DFT results

compound	symmetry	system	functional	net spin on all the O atoms [electrons]	net spin on all the Pd atoms [electrons]	net spin on all the Zr atoms [electrons]
monoclinic zirconium oxide	P21/c, #14	substitutional Pd on the Zr site, spin-1/2 center with charge -1 and roughly C1 symmetry	PBEsol on HSE06 geometries	0.38	0.58	0.04